DFT results

| Formula | Symmetry | System | Theory | Remark | Result |
|---|---|---|---|---|---|
| Ni1 Pt1 Rh1 W1(100) slab | I$\bar{4}$m2 | t$_{film}$ = 3.8 Å | vdW-DF | doubtful: it includes the strain energy of another functional's geometry | surface formation energy 2.35 J m-2 |
| Co1 Ru1 Ta1 Zn1 | F$\bar{4}$3m | Pt$_{Ru}$, 1 in every 8 substituted | r2SCAN | - | near-Fermi-level density of states (DOS, window half-width ≈ 0.4 eV) 0.424 states/eV per atom |
| Al4 Ir3 Pt1 | Pmmm | - | HSE06 | - | near-Fermi-level density of states (DOS, window half-width ≈ 0.4 eV) 0.187 states/eV per atom |
| Au2 In1 Pr1 | Fm$\bar{3}$m | - | r2SCAN | - | magnetization M 0.59 μB/atom |
| Rb2AgNbS4 | Fddd | - | PBEsol | - | formation energy -1.04 eV per atom |
| Hf6 N7 Ti1 | R$\bar{3}$m | Zr$_{Hf}$ (site 1 of 3), 16.7% Zr substitution | r2SCAN+SOC | - | near-Fermi-level density of states (DOS, window half-width ≈ 0.4 eV) 0.316 states/eV per atom |
| Cu1 Ni2 W1 | P4/mmm | - | LDA | - | elastic stiffness constant C$_{13}$ 230.2 GPa; elastic stiffness constant C$_{33}$ 303.2 GPa; elastic stiffness constant C$_{44}$ 168.9 GPa; ν$_H$ 0.325; longitudinal sound velocity v$_l$ (polycrystalline) 5.559 km/s; transverse sound velocity v$_t$ of the polycrystalline aggregate 2.831 km/s |
| Co1 Hf5 Ru4 | P4/mmm | - | r2SCAN | - | unit-cell parameter a 3.224 angstrom; unit cell dimension c 15.94 angstrom; density 13.59 g/cm3; mean nearest-neighbour (NN) spacing 2.775 angstrom; minimum atomic pair distance r$_{min}$ 2.741 angstrom |
| Zr2TiVN4 | R3m | (11-20) surface, 6.2 Å film | optPBE-vdW | doubtful: it includes the strain energy of another functional's geometry | surface formation energy 2.49 J m-2 |
| Cu1 Rh3 Ti2 | - | (10$\bar{1}$0) surface slab, ~7 Å thick ({211} of the parent cubic lattice), outermost Cu replaced by Ag | PBEsol | - | mean nearest-neighbour (NN) spacing 2.504 angstrom; thickness excluding van der Waals radii 6.680 angstrom; d$_{NN}$ between a substituted site and the rest of the film 2.717 angstrom |
| Ge1 Lu2 O7 Si1 | Cm | - | TPSS | - | theoretical band-gap energy 4.46 eV |
| CaTlBr3 | - | Na substituting for Ca in a sheet, 1 in 6 | r2SCAN | - | total spin moment per cell 1 μ_B; largest atomic spin magnetic moment 0.255 μ_B |
| Pt9 Sc2 V1 | P4/mmm | neutral Pt$_{Sc}$, supercell size: 24 atoms | r2SCAN | - | near-Fermi-level density of states (DOS, window half-width ≈ 0.4 eV) 0.781 states/eV per atom; spin polarisation of the electronic states near the Fermi level 13.93 % |
| Ag3 Ba1 In4 | P4/mmm | Cs$_{Ba}$, 1 in every 4 substituted | r2SCAN | - | unit-cell parameter a 4.773 angstrom; unit cell dimension c 9.191 angstrom; ⟨d⟩ from the doped site to its 16 NNs 3.768 angstrom; relative change in mean atomic volume 1.228 % |
| Al4 Ca2 Cu1 Pt3 | C222 | Cd$_{Al}$ (site 1 of 3), 1 in every 12 substituted | SOGGA11 | - | near-Fermi-level density of states (DOS, window half-width ≈ 0.4 eV) 0.457 states/eV per atom |
| Al1 Cl1 O1 | Pca2$_1$ | two-dimensional crystal, 2-layer stack | HSE12s | - | average electron effective mass 0.47 m0 |